Calculated properties

* hydroxylated anatase TiO2(001) surface (4.7 terminal OH/nm²), C atom (bonded to N and 2 C; C-N 1.35 Å, C-C 1.40 to 1.41 Å) of intact adsorbed benzotriazole, coverage 0.78 per nm²: r²SCAN on r²SCAN+rVV10 geometries (remark: the real surface's full reconstruction is left out) Bader charge on C in the ground state 0.33 e, net Bader charge of the core-ionized carbon atom, core-hole charge included -0.77 e, ΔN_Bader of the adsorbate (core-hole state minus ground state, overestimates charge transfer) 0.11
* H/Ru(0001) (1 ML, fcc hollow), C atom (in C8H22N2Si; bonded to 3 H and C; C-C 1.53 Å) of reacted SiH2(NHtBu)2 (turned into C8H23N2Si (with H from the slab, on Ru)), coverage 0.63 per nm²: r²SCAN on r²SCAN+rVV10 geometries (remark: other products may be lower) Bader charge on C in the ground state 0.00 e
* OH-terminated m-HfO2(-111) (terminal OH: 2.3 nm⁻², bridging OH: 2.3 nm⁻²), C atom (in C5H5Co; bonded to H, 2 C and Co; one of 5 alike) of the adsorbed product of the step O-H* + CoCp2 → O-Co(C5H5)* + CpH, coverage 0.76 per nm²: r²SCAN on r²SCAN+rVV10 geometries (remark: the product may have lower forms; less sure, as electrons probably drifted into a level that the hole pulls down) net Bader charge of the core-ionized carbon atom, core-hole charge included -1.28 e, ΔN_Bader of the adsorbate (core-hole state minus ground state, overestimates charge transfer) 0.28
* clean GaN(10-10) slab, C atom (bonded to H, N and 2 C; one of 2 alike) of intact adsorbed SiH3(NiPr2), coverage 1.01 per nm²: r²SCAN on r²SCAN+rVV10 geometries (remark: at best metastable, as a reacted form is lower) Bader charge on C in the ground state 0.34 e, net Bader charge of the core-ionized carbon atom, core-hole charge included -0.75 e, ΔN_Bader of the adsorbate (core-hole state minus ground state, overestimates charge transfer) 0.16, CLS_max − CLS_min for C 1s over like atoms (initial state) 0.07 eV
* hydroxylated hexagonal La2O3(0001), with 10.0 OH per nm², C atom (bonded to H and 2 C, and to La of the surface) of intact adsorbed acetylacetone (enol), coverage 0.83 per nm²: r²SCAN on r²SCAN+rVV10 geometries (remark: one of several forms of this termination; the surface is metastable, as it has a lower form; at best metastable, as a reacted form is lower; a bond of the surface opens) Bader charge on C in the ground state -0.06 e
* hydroxylated α-quartz SiO2(0001) (9.7 geminal OH/nm²), C atom (in a molecule with no bond to the surface; bonded to 3 H and C) of intact adsorbed acetic acid, coverage 0.70 per nm²: r²SCAN on r²SCAN+rVV10 geometries Bader charge on C in the ground state 0.01 e, net Bader charge of the core-ionized carbon atom, core-hole charge included -1.14 e, ΔN_Bader of the adsorbate (core-hole state minus ground state, overestimates charge transfer) 0.07
* clean Cu(111), C atom (bonded to 3 H and C; one of 4 alike) of intact adsorbed Hf(NEtMe)4, coverage 0.67 per nm²: r²SCAN on r²SCAN+rVV10 geometries Bader charge on C in the ground state 0.01 e, CLS_max − CLS_min for C 1s over like atoms (initial state) 0.15 eV
* bare 4H-SiC(11-20), C atom (in C2H5Zn; bonded to 2 H, C and Zn, and to Si of the surface) of reacted ZnEt2 (split into C2H5Zn (on C and Si) and C2H5 (on Si)), coverage 0.93 per nm²: r²SCAN on r²SCAN+rVV10 geometries (remark: other products may be lower) Bader charge on C in the ground state -0.69 e, net Bader charge of the core-ionized carbon atom, core-hole charge included -1.31 e, ΔN_Bader of the adsorbate (core-hole state minus ground state, overestimates charge transfer) 0.36
* clean (010)-oriented NiSi surface (Pnma convention, b shorter than a and c), C atom (bonded to H and 2 C, and to Si of the surface) of adsorbed MgCp2 (with a ligand detached from its metal), coverage 0.89 per nm²: r²SCAN on r²SCAN+rVV10 geometries (remark: the thin slab distorts; the surface is metastable, as it has a lower form; partly dissociated, with a bond stretched by over 18%; at best metastable, as a reacted form is lower) Bader charge on C in the ground state -0.58 e, net Bader charge of the core-ionized carbon atom, core-hole charge included -1.40 e, ΔN_Bader of the adsorbate (core-hole state minus ground state, overestimates charge transfer) 0.62
* clean Pd(111), C atom (in CH3In; bonded to 3 H and In) of reacted InMe3 (split into CH3In (on Pd) and 2 × CH3 (on Pd)), coverage 0.95 per nm²: r²SCAN on r²SCAN+rVV10 geometries (remark: other products may be lower) Bader charge on C in the ground state -0.39 e
* clean Pt(111), C atom (bonded to O and 2 C, and to Pt of the surface) of intact adsorbed acetylacetone (enol), coverage 0.94 per nm²: r²SCAN on r²SCAN+rVV10 geometries Bader charge on C in the ground state 0.57 e, net Bader charge of the core-ionized carbon atom, core-hole charge included -0.45 e, ΔN_Bader of the adsorbate (core-hole state minus ground state, overestimates charge transfer) 0.94
* TiN(111) with a complete NH monolayer at the would-be N positions, C atom (in CO2; bonded to 2 O, and to N of the surface) of reacted CO2 (turned into CHNO2 (with NH from the slab, on Ti)), coverage 1.08 per nm²: r²SCAN on r²SCAN+rVV10 geometries (remark: an idealized termination; other products may be lower) Bader charge on C in the ground state 1.96 e, net Bader charge of the core-ionized carbon atom, core-hole charge included 0.57 e, ΔN_Bader of the adsorbate (core-hole state minus ground state, overestimates charge transfer) 1.37
* zinc-blende InP (F-43m), complex formed by H in an interstitial position and C on the P site (H_i–C_P), charge 0, atom: C with 1 H at 1.11 Å and 3 In at 2.22 Å, part of the defect: r2SCAN ground-state Bader charge of C -0.75 e
* amorphous Al2O3 with 7.2 OH per nm², C atom (bonded to 3 H and C; 2.3 Å above the adsorbate-free surface's top heavy atom) of intact adsorbed Hf(NEtMe)4, coverage 0.45 per nm²: r²SCAN on r²SCAN+rVV10 geometries (remark: one small patch, and a learned potential made the glass; the surface is metastable, as it has a lower form; at best metastable, as a reacted form is lower) Bader charge on C in the ground state -0.04 e, net Bader charge of the core-ionized carbon atom, core-hole charge included -1.13 e, ΔN_Bader of the adsorbate (core-hole state minus ground state, overestimates charge transfer) 0.06
* clean wurtzite ZnO(10-10), C atom (in C6H18N3Zr; bonded to 3 H and N; one of 6 alike) of the adsorbed product of the step Zr(NMe2)4 → Zr(NMe2)3* + NMe2*, coverage 0.75 per nm²: r²SCAN on r²SCAN+rVV10 geometries (remark: the product may have lower forms) Bader charge on C in the ground state 0.34 e, net Bader charge of the core-ionized carbon atom, core-hole charge included -0.72 e, ΔN_Bader of the adsorbate (core-hole state minus ground state, overestimates charge transfer) 0.23, CLS_max − CLS_min for C 1s over like atoms (initial state) 0.22 eV
* hydroxylated (111) surface of bixbyite-type Y2O3 with a bridging OH coverage of 3.1 nm⁻², C atom (in C2H6Al; bonded to 3 H and Al; C-Al 1.97 Å) of the adsorbed product of the step O-H* + AlMe3 → O-AlMe2* + CH4, coverage 0.52 per nm²: r²SCAN on r²SCAN+rVV10 geometries (remark: the product may have lower forms) Bader charge on C in the ground state -0.70 e, net Bader charge of the core-ionized carbon atom, core-hole charge included -1.36 e, ΔN_Bader of the adsorbate (core-hole state minus ground state, overestimates charge transfer) 0.10
* clean Cu2O(111) slab, C atom (in C2H5; bonded to 3 H and C) of reacted GaEt3 (split into C4H10Ga (on O) and C2H5CuO (with CuO from the slab, with no bond to the surface)), coverage 0.81 per nm²: r²SCAN on r²SCAN+rVV10 geometries (remark: another termination may be more stable; the surface is metastable, as it has a lower form; includes a rearrangement of the slab; other products may be lower) Bader charge on C in the ground state 0.07 e, net Bader charge of the core-ionized carbon atom, core-hole charge included -1.11 e, ΔN_Bader of the adsorbate (core-hole state minus ground state, overestimates charge transfer) 0.19
* hydroxylated monoclinic ZrO2(-111), with 4.5 bridging OH per nm², C atom (bonded to 3 H and N; the higher in binding energy of 2 such) of intact adsorbed 1,3-dimethylimidazol-2-ylidene, coverage 0.75 per nm²: r²SCAN on r²SCAN+rVV10 geometries (remark: a bond of the surface opens) Bader charge on C in the ground state 0.37 e, net Bader charge of the core-ionized carbon atom, core-hole charge included -0.74 e, ΔN_Bader of the adsorbate (core-hole state minus ground state, overestimates charge transfer) 0.11
* cubic BN (F-43m), complex formed by C on the B site and C on the B site (C_B–C_B), charge 0, atom: C with 3 N at 1.47 Å and 1 C at 1.53 Å, part of the defect: r2SCAN ground-state Bader charge of C 0.97 e
* (0001) face of beta-Si3N4 bearing 6.0 NH2 and 6.0 NH species per square nanometre, C atom (in a molecule with no bond to the surface; bonded to 3 H and C; one of 2 alike) of intact adsorbed Hf(MeCp)2Me(OMe), coverage 0.67 per nm²: r²SCAN on r²SCAN+rVV10 geometries Bader charge on C in the ground state 0.04 e, net Bader charge of the core-ionized carbon atom, core-hole charge included -1.13 e, ΔN_Bader of the adsorbate (core-hole state minus ground state, overestimates charge transfer) 0.06, CLS_max − CLS_min for C 1s over like atoms (initial state) 0.13 eV
* unpassivated germanium (100) in the p(2×2) tilted-dimer structure, C atom (bonded to 3 C) of intact adsorbed Pt(MeCp)Me3, coverage 0.78 per nm²: r²SCAN on r²SCAN+rVV10 geometries (remark: partly dissociated, with a bond stretched by over 18%; at best metastable, as a reacted form is lower; less sure, as electrons probably drifted into a level that the hole pulls down) net Bader charge of the core-ionized carbon atom, core-hole charge included -1.21 e, ΔN_Bader of the adsorbate (core-hole state minus ground state, overestimates charge transfer) 0.35
* diamond(100)-2×1, clean, symmetric-dimer model, surface C atom (bonded to 3 C, and to Mo of the adsorbate; level with the adsorbate-free surface's top heavy atom; one of 2 alike) beside intact adsorbed MoO2Cl2, coverage 0.99 per nm²: r²SCAN on r²SCAN+rVV10 geometries (remark: partly dissociated, with a bond stretched by over 18%) Bader charge on C in the ground state -0.21 e, net Bader charge of the core-ionized carbon atom, core-hole charge included -1.06 e, CLS_max − CLS_min for C 1s over like atoms (initial state) 0.24 eV
* (OH + H)/Si0.5Ge0.5(100) (Si–OH and Ge–H on each dimer, alternate sides of the row), C atom (in C5H13AlO; bonded to H, O and 2 C) of reacted AlMe2(OiPr) (turned into C5H14AlO2 (with OH from the slab, on Si)), coverage 0.82 per nm²: r²SCAN on r²SCAN+rVV10 geometries (remark: one random arrangement of the alloy; other products may be lower) Bader charge on C in the ground state 0.37 e